Computed values

Task: estimate the transition-state theory on r²SCAN+rVV10 result for the reaction Ge-Se + NH3 → Ge-NH2 + H-Se of one molecule with one Ge-Se bond in amorphous-phase GeSe (one selected typical bond of 2.4 Å, first shell of 2 Se and 2 Ge around the attacked Ge and 2 Ge around the departing Se, whose bond angle is 96°) (remark: not checked against measurements; a learned potential made the glass; other bonds change too; the highest of 2 saddles; includes the molecule's move from another atom, where it may react more easily; rough, as the saddle's unstable mode wasn't resolved; the attacked bond doesn't fully break; no tunnelling or back reaction).
Answer: pre-exponential factor including the ZPE term at 25 °C (log10 of the value in s⁻¹) 15.4, log₁₀ k (k in s⁻¹, from the reactant complex, 400 °C) 0.3, pre-exponential factor including the ZPE term at 400 °C (log10 of the value in s⁻¹) 14.1, log₁₀ k (k in s⁻¹, from the reactant complex, 900 °C) 5.9 and pre-exponential factor including the ZPE term at 900 °C (log10 of the value in s⁻¹) 13.8

Q: What does transition-state theory on r²SCAN+rVV10 give for the reaction Si-C + HBr → Si-Br + H-C of one molecule with one Si-C bond in organosilicate glass (SiCOH) with CH2 as a quarter of its bridges (modelled as Si32C16O48H32) (at one 1.87 Å bond picked for a low transition state, with the attacked Si bonded to 2 O and 2 C, and the leaving C to 2 H and 2 Si at angles of 109°, 110° and 111° to the bond) (remark: not checked against measurements; the glass is a bond-switching model; the highest of 2 saddles; rough, as the saddle's unstable mode wasn't resolved; no tunnelling or back reaction)?
A: The pre-exponential factor including the ZPE term at 25 °C (log10 of the value in s⁻¹) is 12.0, the log₁₀ k (k in s⁻¹, from the reactant complex, 400 °C) is 2.1, the log10 of the number of reactions per bond per second at 400 °C when equilibrated with the gas at 1 bar is -1.6, the pre-exponential factor including the ZPE term at 400 °C (log10 of the value in s⁻¹) is 12.5, the log₁₀ k (k in s⁻¹, from the reactant complex, 900 °C) is 6.7 and the log10 of the number of reactions per bond per second at 900 °C when equilibrated with the gas at 1 bar is 1.7.

Q: What does transition-state theory on r²SCAN+rVV10 give for the reaction Ti-O + CH3OH → Ti-OCH3 + H-O of one molecule with one Ti-O bond in amorphous TiO2 (at one 1.95 Å bond picked as typical, with the attacked Ti bonded to 6 O, and the leaving O to 3 Ti at angles of 107° and 135° to the bond) (remark: not checked against measurements; a learned potential made the glass; other bonds change too; includes the molecule's move from another atom, where it may react more easily; rough, as the saddle's unstable mode wasn't resolved; the attacked bond doesn't fully break; a higher saddle may lie on the way; no tunnelling or back reaction)?
A: The pre-exponential factor including the ZPE term at 25 °C (log10 of the value in s⁻¹) is 13.8, the pre-exponential factor including the ZPE term at 400 °C (log10 of the value in s⁻¹) is 13.2 and the pre-exponential factor including the ZPE term at 900 °C (log10 of the value in s⁻¹) is 13.1.

Q: What does transition-state theory on r²SCAN+rVV10 give for the reaction S-S + HCl → S-Cl + H-S of one molecule with one S-S bond in amorphous-phase GeS2 (at one typical 2.06 Å bond, attacked S bonded to 1 S and 1 Ge, leaving S bonded to 1 S and 1 Ge at 94° to the bond) (remark: not checked against measurements; a learned potential made the glass; no tunnelling or back reaction)?
A: The pre-exponential factor including the ZPE term at 900 °C (log10 of the value in s⁻¹) is 11.8.

Task: estimate the transition-state theory on r²SCAN+rVV10 result for the reaction B-O + CH3OH → B-OCH3 + H-O of one molecule with one B-O bond in borophosphosilicate glass with three B and two P to 14 Si (modelled as Si28B6P4O75) (at one 1.37 Å bond picked for a low transition state, with the attacked B bonded to 3 O, and the leaving O to 1 B and 1 Si at an angle of 125° to the bond) (remark: not checked against measurements; the glass is a bond-switching model; no tunnelling or back reaction).
Answer: pre-exponential factor including the ZPE term at 900 °C (log10 of the value in s⁻¹) 13.2

Q: What does transition-state theory on r²SCAN+rVV10 give for the reaction In-O + NH3 → In-NH2 + H-O of one molecule with one In-O bond in amorphous-phase InGaZnO4 (one reaction site selected for a low transition state, bond length 2.09 Å, 5 O on the attacked In, 1 Zn and 2 In on the leaving O, angles to that bond at O of 93° and 132°) (remark: not checked against measurements; a learned potential made the glass; other bonds change too; rough, as the saddle's unstable mode wasn't resolved; a higher saddle may lie on the way; no tunnelling or back reaction)?
A: The pre-exponential factor including the ZPE term at 25 °C (log10 of the value in s⁻¹) is 14.7, the pre-exponential factor including the ZPE term at 400 °C (log10 of the value in s⁻¹) is 13.6 and the pre-exponential factor including the ZPE term at 900 °C (log10 of the value in s⁻¹) is 13.2.

Task: estimate the transition-state theory on r²SCAN+rVV10 result for the reaction Si-C + CH3OH → Si-OCH3 + H-C of one molecule with one Si-C bond in hydrogenated amorphous silicon carbide (SiC:H) with 42% H (modelled as Si40C44H60) (at one 1.88 Å bond picked for a low transition state, with the attacked Si bonded to 4 C, and the leaving C to 4 Si at angles of 85°, 119° and 137° to the bond) (remark: not checked against measurements; the glass is a bond-switching model; other bonds change too; the attacked bond doesn't fully break; no tunnelling or back reaction).
Answer: pre-exponential factor including the ZPE term at 900 °C (log10 of the value in s⁻¹) 12.9

Task: estimate the transition-state theory on r²SCAN+rVV10 result for the reaction Si-C + H2 → Si-H + H-C of one molecule with one Si-C bond in Si46N32C26H28 model of a-SiCN:H at 21 at% H (at a typical Si–C linkage of 1.9 Å, target Si bonded to 3 N and 1 C, leaving C to 1 H and 3 Si, with Si–C–X angles of 87°, 123° and 136°) (remark: not checked against measurements; the glass is a bond-switching model; other bonds change too; no tunnelling or back reaction).
Answer: pre-exponential factor including the ZPE term at 25 °C (log10 of the value in s⁻¹) 11.8, pre-exponential factor including the ZPE term at 400 °C (log10 of the value in s⁻¹) 11.7 and pre-exponential factor including the ZPE term at 900 °C (log10 of the value in s⁻¹) 11.5

Q: What does transition-state theory on r²SCAN+rVV10 give for the reaction Se-Se + HBr → Se-Br + H-Se of one molecule with one Se-Se bond in amorphous-phase GeSe2 (at one 2.41 Å bond picked for a low transition state, with the attacked Se bonded to 1 Ge and 1 Se, and the leaving Se to 1 Ge and 1 Se at an angle of 86° to the bond) (remark: not checked against measurements; a learned potential made the glass; no tunnelling or back reaction)?
A: The pre-exponential factor including the ZPE term at 900 °C (log10 of the value in s⁻¹) is 12.7.

Q: What does transition-state theory on r²SCAN+rVV10 give for the reaction Hf-O + H2S → Hf-SH + H-O of one molecule with one Hf-O bond in amorphous-phase HfSiO4 (single reaction site picked for a low TS: breaking bond 2.09 Å, first shell of attacked Hf 6 O, first shell of leaving O 3 Hf, angles to the bond at leaving atom 97° and 151°) (remark: not checked against measurements; a learned potential made the glass; other bonds change too; the attacked bond doesn't fully break; no tunnelling or back reaction)?
A: The pre-exponential factor including the ZPE term at 25 °C (log10 of the value in s⁻¹) is 14.1, the pre-exponential factor including the ZPE term at 400 °C (log10 of the value in s⁻¹) is 13.6 and the pre-exponential factor including the ZPE term at 900 °C (log10 of the value in s⁻¹) is 13.5.

Task: estimate the transition-state theory on r²SCAN+rVV10 result for the reaction Si-O + HCl → Si-Cl + H-O of one molecule with one Si-O bond in Si40O70 model of amorphous SiOₓ with x = 1.75 (one reaction site chosen for its low-lying saddle point, scissile bond 1.65 Å, target Si with a first shell of 3 O and 1 Si, leaving O shared by 2 Si at an angle of 135°) (remark: not checked against measurements; the glass is a bond-switching model; rough, as the saddle's unstable mode wasn't resolved; no tunnelling or back reaction).
Answer: pre-exponential factor including the ZPE term at 900 °C (log10 of the value in s⁻¹) 11.9

Q: What does transition-state theory on r²SCAN+rVV10 give for the reaction Si-O + NH3 → Si-NH2 + H-O of one molecule with one Si-O bond in amorphous SiO2 of low density (at one 1.63 Å bond picked as typical, with the attacked Si bonded to 4 O, and the leaving O to 2 Si at an angle of 136° to the bond) (remark: not checked against measurements; the glass is a bond-switching model; no tunnelling or back reaction)?
A: The pre-exponential factor including the ZPE term at 900 °C (log10 of the value in s⁻¹) is 12.8.

Q: What does transition-state theory on r²SCAN+rVV10 give for the reaction As-As + HCl → As-Cl + H-As of one molecule with one As-As bond in amorphous-phase As2Se3 (at one 2.53 Å bond picked for a low product, with the attacked As bonded to 2 Se and 1 As, and the leaving As to 1 Se and 2 As at angles of 85° and 95° to the bond) (remark: not checked against measurements; a learned potential made the glass; no tunnelling or back reaction)?
A: The pre-exponential factor including the ZPE term at 25 °C (log10 of the value in s⁻¹) is 14.5, the log₁₀ k (k in s⁻¹, from the reactant complex, 400 °C) is 3.5, the log10 of the number of reactions per bond per second at 400 °C when equilibrated with the gas at 1 bar is -4.2, the pre-exponential factor including the ZPE term at 400 °C (log10 of the value in s⁻¹) is 13.8, the log₁₀ k (k in s⁻¹, from the reactant complex, 900 °C) is 7.7 and the log10 of the number of reactions per bond per second at 900 °C when equilibrated with the gas at 1 bar is 0.4.

Q: What does transition-state theory on r²SCAN+rVV10 give for the reaction Si-H + CH3OH → Si-OCH3 + H2 of one molecule with one Si-H bond in silicon (amorphous, hydrogenated, 10 at.% H, cell formula H12Si108) (low-product site with a 1.49 Å Si–H bond, target Si bound to 1 H and 3 Si, leaving H bound to 1 Si) (remark: not checked against measurements; a learned potential made the glass; no tunnelling or back reaction)?
A: The pre-exponential factor including the ZPE term at 25 °C (log10 of the value in s⁻¹) is 14.5, the log₁₀ k (k in s⁻¹, from the reactant complex, 400 °C) is 3.1, the pre-exponential factor including the ZPE term at 400 °C (log10 of the value in s⁻¹) is 13.3, the log₁₀ k (k in s⁻¹, from the reactant complex, 900 °C) is 7.1 and the pre-exponential factor including the ZPE term at 900 °C (log10 of the value in s⁻¹) is 13.0.

Q: What does transition-state theory on r²SCAN+rVV10 give for the reaction Si-N + CH3OH → Si-OCH3 + H-N of one molecule with one Si-N bond in amorphous SiOCN with 11 at.% H (Si40O40N18C10H14 model) (one 1.74 Å Si-N bond singled out for a low TS, attacked Si center bearing 1 O and 3 N, outgoing N attached to 3 Si with its other bonds 110° and 115° from the one that breaks) (remark: not checked against measurements; the glass is a bond-switching model; the attacked bond doesn't fully break; no tunnelling or back reaction)?
A: The pre-exponential factor including the ZPE term at 25 °C (log10 of the value in s⁻¹) is 13.8, the log₁₀ k (k in s⁻¹, from the reactant complex, 400 °C) is 6.4, the log10 of the number of reactions per bond per second at 400 °C when equilibrated with the gas at 1 bar is 4.3, the pre-exponential factor including the ZPE term at 400 °C (log10 of the value in s⁻¹) is 12.7, the log₁₀ k (k in s⁻¹, from the reactant complex, 900 °C) is 8.7 and the log10 of the number of reactions per bond per second at 900 °C when equilibrated with the gas at 1 bar is 4.6.

Q: What does transition-state theory on r²SCAN+rVV10 give for the reaction C=C + NH3 → C(NH2)-CH of one molecule with one C=C bond in hydrogenated amorphous carbon (a-C:H, 36 at.% H, C96H54 cell) (at one 1.35 Å bond picked for a low transition state and for a low product, with the attacked C bonded to 1 H and 2 C, and the double bond's other C to 1 H and 2 C at angles of 118° and 126° to the bond) (remark: not checked against measurements; the glass is a bond-switching model; no tunnelling or back reaction)?
A: The pre-exponential factor including the ZPE term at 25 °C (log10 of the value in s⁻¹) is 12.8, the log₁₀ k (k in s⁻¹, from the reactant complex, 400 °C) is -3.8, the log10 of the number of reactions per bond per second at 400 °C when equilibrated with the gas at 1 bar is -7.1, the pre-exponential factor including the ZPE term at 400 °C (log10 of the value in s⁻¹) is 11.8, the log₁₀ k (k in s⁻¹, from the reactant complex, 900 °C) is 2.5 and the log10 of the number of reactions per bond per second at 900 °C when equilibrated with the gas at 1 bar is -1.8.